Crystal, Space group, System, Theory, Remark, Result, experimental value
Ni2Ba3O6, I4/mmm, -, DFT (r2SCAN), -, spin polarization near EF 26.67 %; maximum local spin moment 0.962 μ_B, -
Ni4Pt7, P-1, -, DFT (PBEsol), -, spin polarization near EF -32.41 %; maximum local spin moment 0.724 μ_B, -
In5Ti4Sc, P4/mmm, -, DFT (PBEsol), -, spin polarization near EF 7.81 %; maximum local spin moment 0.387 μ_B, -
RuCuCe2Si2, P-4m2, -, DFT (PBEsol), -, spin polarization near EF 37.66 %; maximum local spin moment 0.395 μ_B, -
VPt3Se6Te2, P3m1, -1% uniaxial strain along [11-20], r²SCAN+D3(BJ), -, spin polarization near EF 44.34 %; maximum local spin moment 1.832 μ_B; total energy per atom referenced to zero strain -2.795 meV/atom; axial stress under uniaxial loading (tensile positive) -0.474 GPa, -
Fe4EuCaSi4, Cmmm, under biaxial strain of -2% in the (010) plane, SCAN+rVV10, -, spin polarization near EF -13.02 %; maximum local spin moment 6.471 μ_B, -
Co3Pd2Mn, C2/m, -, DFT (r2SCAN), -, spin polarization near EF -60.34 %; maximum local spin moment 3.864 μ_B, -
Al5Cu4Mn, P4/mmm, cell parameters taken from MnCu4Zn5, rSCAN, doubtful, spin polarization near EF -8.22 %, -
GaMnGe, P4/nmm, "+3.6% biaxial strain parallel to (001), zero out-of-plane strain", DFT (PBEsol), doubtful, "spin polarization near EF -18.66 %; maximum local spin moment 2.118 μ_B; magnetocrystalline anisotropy energy (MAE, easy axis positive) 0.011 meV/atom; Ku 0.111 MJ/m³; mean in-plane normal stress in the tension-positive convention 8.032 GPa", "unstrained GaMnGe (Cu2Sb type, P4/nmm): ordered moment 1.66 μB (for Mn, M(I) site)"
vanadium dioxide (VO2), Cmcm, under biaxial strain of +2.25% in the (001) plane, DFT (r2SCAN), -, spin polarization near EF 99.62 %; maximum local spin moment 1.733 μ_B, -
Sn3V2S6Se4, P3m1, +3% uniaxial strain parallel to [11-20], DFT (LDA), -, spin polarization near EF 68.65 %; maximum local spin moment 1.260 μ_B, -
Ba2OsP2, I4/mmm, -, rSCAN, -, spin polarization near EF -29.62 %; maximum local spin moment 0.345 μ_B, -
GaCoF6, R-3, +1.5% uniaxial strain along [0001], LDA+U, -, spin polarization near EF -100 %; maximum local spin moment 3.210 μ_B, -
In2Pu, Fd-3m, -, DFT (r2SCAN), -, spin polarization near EF 69.10 %; isotropic shear modulus μ (Hill approximation) 33.13 GPa; VRH Young's modulus 83.94 GPa; elastic stiffness coefficient c11 106.5 GPa; elastic stiffness coefficient c12 36.72 GPa; elastic stiffness coefficient c44 32.02 GPa, -
GaTlCr4, P4/nmm, -, r²SCAN+rVV10, doubtful, spin polarization near EF -1.59 %; maximum local spin moment 3.237 μ_B, -
Pt7Co, Fm-3m, under biaxial strain of -1% in the (001) plane, DFT (PBEsol), -, spin polarization near EF -33.13 %; maximum local spin moment 2.061 μ_B; Ku 0.301 MJ/m³; orbital moment of the most magnetic element 0.024 μ_B; total energy per atom referenced to zero strain 3.224 meV/atom; mean in-plane normal stress in the tension-positive convention -3.584 GPa, -
Co2Np, Fd-3m, -, DFT (PBEsol), doubtful, spin polarization near EF 58.83 %, -
cubic perovskite BaNiO3, Pm-3m, on the lattice of SrNiO3, DFT (PBEsol), doubtful, spin polarization near EF -56.31 %, -
Mn6ZrGe6, P6/mmm, ↑↑ spin arrangement, DFT (PBEsol), doubtful, spin polarization near EF 16.40 %, -
GaZnCr4, P4/nmm, -, r²SCAN+rVV10, not the ground state; doubtful, spin polarization near EF -0.45 %; maximum local spin moment 2.791 μ_B, -
ErZrBi, P4/nmm, at 4.5 GPa, DFT (r2SCAN), -, spin polarization near EF -67.29 %; maximum local spin moment 2.560 μ_B, -
MoTiVS6, P3m1, cell parameters taken from WTiMoS6, r²SCAN+rVV10, -, spin polarization near EF -21.57 %; maximum local spin moment 0.996 μ_B, -
iron(III) telluride (Fe2Te3), R-3, -, DFT (PBEsol), -, "spin polarization near EF -16.06 %; maximum local spin moment 2.074 μ_B; magnetocrystalline anisotropy energy (MAE, easy axis positive) 0.028 meV/atom; Ku 0.229 MJ/m³; orbital moment of the most magnetic element 0.072 μ_B", -
VTaHf2S8, P3m1, cell parameters taken from Hf2TaZrS8, r²SCAN+rVV10, -, spin polarization near EF 49.18 %; maximum local spin moment 1.354 μ_B, -
CsIrF6, R-3m, +0.75% uniaxial strain along [0001], DFT (r2SCAN), -, spin polarization near EF -100 %; maximum local spin moment 1.296 μ_B; total energy per atom referenced to zero strain -0.093 meV/atom; axial stress under uniaxial loading (tensile positive) 0.238 GPa, -
SnCo7, Fm-3m, -, DFT (PBEsol), -, spin polarization near EF -67.43 %; isotropic shear modulus μ (Hill approximation) 82.89 GPa; VRH Young's modulus 219.2 GPa; elastic stiffness coefficient c11 265.7 GPa; elastic stiffness coefficient c12 175.0 GPa; elastic stiffness coefficient c44 124.1 GPa, -
CaRh2O6, P-31m, on the lattice of SrRh2O6, TM, -, spin polarization near EF -90.48 %; maximum local spin moment 0.940 μ_B, -
TaMo2VTe8, P3m1, -, r²SCAN+rVV10, -, spin polarization near EF 12.78 %; maximum local spin moment 1.245 μ_B, -
Mg4MnPd5, P4/mmm, -, DFT (PBEsol), not the ground state, spin polarization near EF -12.97 %; maximum local spin moment 3.886 μ_B, -
Ga2CuIr2FeTi2, P-4m2, P-4m2 atomic arrangement with 67% mixed pairs, optPBE-vdW, doubtful, spin polarization near EF 18.79 %; maximum local spin moment 1.155 μ_B, -
Fe3Pd4Si, I4/mmm, -, DFT (r2SCAN), "not the ground state; doubtful: the cells may be in different spin or electronic states, so their differences needn't come from the stated change", spin polarization near EF 3.41 %, -
FeCo3Al2, P4/mmm, -0.5% uniaxial strain along [001], WC, doubtful, spin polarization near EF 30.24 %, -